{"formula": "CaY2Ru(110) surface", "sg": "P4/mmm", "case": "film thickness 4.8 Å", "xc": "HISS", "work function φ [eV]": 3.10}